DFT-PBEsol gives Al3InAsSb3 (11-20) (space group R3m, No. 160) (d_slab = 4.3 Å) a mean distance to the nearest neighbour of 2.659 Å, a distance between the film's outermost nuclei of 4.581 Å and a shortest distance between two atoms of 2.486 Å.
DFT-PBEsol gives Sn3Ge3SeS2Te3 (010) (space group Cm, No. 8) (d_slab = 6.2 Å) a mean distance to the nearest neighbour of 2.572 Å, a distance between the film's outermost nuclei of 4.212 Å and a shortest distance between two atoms of 2.443 Å.